Compound & Symmetry & Case & Functional & Result \\
\hline
orthorhombic P$_{2}$W & No. 36 & (001)-plane biaxial strain: -2% & PET-OMAD-S (machine-learned potential) & wavenumber of the lowest-lying optical phonon at the Brillouin zone centre (negative if imaginary) 156.5 cm⁻¹ \\
rhombohedral AlAs$_{3}$Ga$_{4}$Sb$_{2}$ & No. 160 & - & PET-OMat-S (machine-learned potential) & wavenumber of the lowest-lying optical phonon at the Brillouin zone centre (negative if imaginary) 37.28 cm⁻¹; κ$_{l}$,avg (300 K) 15.16 W m-1 K-1; κ$_{L}$ perpendicular to c at 300 K 17.16 W m-1 K-1; lattice thermal conductivity κ$_{L}$ along c at 300 K 11.15 W m-1 K-1; direction-averaged lattice contribution to the thermal conductivity at 300 K with every element isotopically pure 15.40 W m-1 K-1 \\
trigonal Ba$_{2}$MgO$_{3}$ & No. 164 & - & rigid-ion Morse (force field) & wavenumber of the lowest-lying optical phonon at the Brillouin zone centre (negative if imaginary) -60.49 cm⁻¹ \\
orthorhombic Pd$_{5}$Ta & No. 65 & - & MACE-MPA-0 (machine-learned potential) & wavenumber of the lowest-lying optical phonon at the Brillouin zone centre (negative if imaginary) 87.04 cm⁻¹ \\
rhombohedral Ba$_{2}$Rh$_{2}$Zn & No. 166 & (0001) in-plane biaxial strain of -2.4%, no out-of-plane cell relaxation & PET-OMat-S (machine-learned potential) & wavenumber of the lowest-lying optical phonon at the Brillouin zone centre (negative if imaginary) 30.94 cm⁻¹ \\
BaAl2Se4 & I4/m & on the lattice of BaFe2Se4 & r2SCAN & wavenumber of the lowest-lying optical phonon at the Brillouin zone centre (negative if imaginary) 15.48 cm⁻¹ \\
tetragonal Pd$_{5}$Se$_{2}$Sn & No. 139 & (001)-plane biaxial strain: +1.5% & r²SCAN+D3(BJ) & wavenumber of the lowest-lying optical phonon at the Brillouin zone centre (negative if imaginary) 68.71 cm⁻¹ \\
orthorhombic GeO$_{5}$Sc$_{2}$ & No. 36 & - & HSE06 & wavenumber of the lowest-lying optical phonon at the Brillouin zone centre (negative if imaginary) 67.41 cm⁻¹ \\
tetragonal Al$_{2}$MoPt & No. 123 & (001)-plane biaxial strain: -1% & PET-MAD-S 1.6 (machine-learned potential) & wavenumber of the lowest-lying optical phonon at the Brillouin zone centre (negative if imaginary) 115.6 cm⁻¹ \\
trigonal As$_{3}$Ga$_{2}$In$_{4}$P$_{3}$ & No. 156 & 1 GPa & r2SCAN & wavenumber of the lowest-lying optical phonon at the Brillouin zone centre (negative if imaginary) 32.22 cm⁻¹ \\
rhombohedral ordered Sr$_{0.5}$Ca$_{0.5}$Br & No. 166 & [1-100] axis strained uniaxially by +3% & PBEsol & wavenumber of the lowest-lying optical phonon at the Brillouin zone centre (negative if imaginary) 33.21 cm⁻¹ \\
orthorhombic Ru$_{6}$TaZn$_{3}$Zr$_{2}$ & No. 65 & - & PET-OMAD-S (machine-learned potential) & wavenumber of the lowest-lying optical phonon at the Brillouin zone centre (negative if imaginary) 89.68 cm⁻¹ \\
monoclinic Cl$_{5}$InK$_{2}$ & No. 5 & - & PBEsol & wavenumber of the lowest-lying optical phonon at the Brillouin zone centre (negative if imaginary) 47.94 cm⁻¹; ε$_{∞}$ (isotropic average) 2.434; directionally averaged long-wavelength refractive index 1.560 \\
GaAlO2 & R-3m & +1.2% uniaxial strain along [1-100] & PET-MAD-S 1.6 (machine-learned potential) & wavenumber of the lowest-lying optical phonon at the Brillouin zone centre (negative if imaginary) 142.4 cm⁻¹ \\
cubic Co$_{2}$CuNb & No. 225 & (001)-plane biaxial strain: -1.5% & PBEsol & wavenumber of the lowest-lying optical phonon at the Brillouin zone centre (negative if imaginary) 203.4 cm⁻¹ \\
Ga2NAs & P-4m2 & +4.5% shear strain between [110] and [001] & PET-OMat-S (machine-learned potential) & wavenumber of the lowest-lying optical phonon at the Brillouin zone centre (negative if imaginary) 66.02 cm⁻¹ \\
trigonal CGeSi$_{6}$ & No. 156 & (0001) in-plane biaxial strain of +1.5%, no out-of-plane cell relaxation & PBEsol & wavenumber of the lowest-lying optical phonon at the Brillouin zone centre (negative if imaginary) 64.62 cm⁻¹ \\
trigonal ordered ZnSe$_{0.5}$Te$_{0.5}$ & No. 156 & - & GAM & wavenumber of the lowest-lying optical phonon at the Brillouin zone centre (negative if imaginary) 33.46 cm⁻¹ \\
monoclinic Cu$_{2}$Ir$_{2}$Ni & No. 12 & - & r2SCAN & wavenumber of the lowest-lying optical phonon at the Brillouin zone centre (negative if imaginary) 68.83 cm⁻¹ \\
tetragonal ClF$_{4}$NO & No. 108 & 4.5 GPa & r²SCAN+D3(BJ) & wavenumber of the lowest-lying optical phonon at the Brillouin zone centre (negative if imaginary) 75.35 cm⁻¹ \\
monoclinic AuBr$_{3}$IKRb & No. 6 & - & PBEsol & wavenumber of the lowest-lying optical phonon at the Brillouin zone centre (negative if imaginary) 41.04 cm⁻¹ \\
Cu2TeBr6 & R-3 & -1.2% uniaxial strain along [1-100] & r²SCAN+D3(BJ) & wavenumber of the lowest-lying optical phonon at the Brillouin zone centre (negative if imaginary) 44.09 cm⁻¹ \\
rhombohedral GaIn$_{4}$P$_{2}$Sb$_{3}$ & No. 160 & same cell size and shape as In$_{4}$GaAs$_{2}$Sb$_{3}$ & PBEsol & wavenumber of the lowest-lying optical phonon at the Brillouin zone centre (negative if imaginary) 27.83 cm⁻¹ \\
tetragonal AlAs$_{4}$Ga$_{2}$In & No. 82 & - & HSE06 & wavenumber of the lowest-lying optical phonon at the Brillouin zone centre (negative if imaginary) 76.49 cm⁻¹ \\
orthorhombic Ca$_{4}$F$_{4}$SeTe & No. 65 & - & PET-OMAD-S (machine-learned potential) & wavenumber of the lowest-lying optical phonon at the Brillouin zone centre (negative if imaginary) 51.27 cm⁻¹ \\
monoclinic As$_{2}$BIn$_{3}$PSb & No. 8 & - & PET-MAD-S 1.6 (machine-learned potential) & wavenumber of the lowest-lying optical phonon at the Brillouin zone centre (negative if imaginary) 38.14 cm⁻¹ \\
orthorhombic B$_{2}$Cr$_{3}$V & No. 42 & uniaxial [001] strain of +1.6%, laterally clamped & PBEsol & wavenumber of the lowest-lying optical phonon at the Brillouin zone centre (negative if imaginary) -129.7 cm⁻¹ \\
AlS & R-3m & - & rev-vdW-DF2 & wavenumber of the lowest-lying optical phonon at the Brillouin zone centre (negative if imaginary) 88.13 cm⁻¹; κ$_{l}$,avg (300 K) 25.56 W m-1 K-1; κ$_{L}$ perpendicular to c at 300 K 36.97 W m-1 K-1; direction-averaged lattice contribution to the thermal conductivity at 300 K with every element isotopically pure 25.91 W m-1 K-1 \\
trigonal Al$_{4}$N$_{3}$P & No. 156 & - & HSEsol & wavenumber of the lowest-lying optical phonon at the Brillouin zone centre (negative if imaginary) 105.4 cm⁻¹ \\
rhombohedral ScC$_{3}$O$_{6}$H$_{3}$ & No. 160 & - & MACE-MPA-0 (machine-learned potential) & wavenumber of the lowest-lying optical phonon at the Brillouin zone centre (negative if imaginary) 127.1 cm⁻¹ \\
cubic Br$_{3}$PSr$_{3}$ & No. 221 & - & PBEsol & wavenumber of the lowest-lying optical phonon at the Brillouin zone centre (negative if imaginary) 27.37 cm⁻¹; ε$_{∞}$ (isotropic average) 4.941; directionally averaged long-wavelength refractive index 2.223; signed birefringence (n$_{ε}$ − n$_{ω}$) 0.000 \\
triclinic HgO$_{8}$W$_{2}$Zn$_{3}$ & No. 1 & - & r2SCAN & wavenumber of the lowest-lying optical phonon at the Brillouin zone centre (negative if imaginary) 29.47 cm⁻¹; ε$_{∞}$ (isotropic average) 6.248; directionally averaged long-wavelength refractive index 2.500 \\